At the r2SCAN+rVV10 level, a substitutional Cu impurity at the Sb site in tellurantimony (Sb<sub>2</sub>Te<sub>3</sub>) (12.5% Cu-doped) shows a lattice constant a of 4.211 Å, a lattice constant c of 30.75 Å, a mean distance from the doped site to its 6 nearest neighbours of 3.119 Å and a change in volume per atom of -4.032 %.
According to HSE06+D3, HfSnS4 (Pmc21) has a lattice constant a of 3.622 Å, a lattice constant b of 6.352 Å, a lattice constant c of 12.20 Å, a density of 5.034 g/cm³, a mean distance to the nearest neighbour of 2.533 Å and a mean spacing of the layers of 6.101 Å.
According to r2SCAN+rVV10, a substitutional Pd impurity at the Ir site in rhombohedral IrTe<sub>6</sub>Br<sub>3</sub> (R-3c, no. 167) (substituted fraction x = 1/4) has a lattice constant a of 14.79 Å, a lattice constant c of 9.847 Å, a mean distance from the doped site to its 6 nearest neighbours of 2.770 Å and a change in volume per atom of -0.056 %.
According to PBEsol, a (100) film of Rh2AgSn2 (about 11 Å thick (on the ordered crystal's own axes)) has a lattice constant a of 3.075 Å, a lattice constant b of 7.502 Å, a mean distance to the nearest neighbour of 2.703 Å and a height between the outermost atoms of 9.788 Å.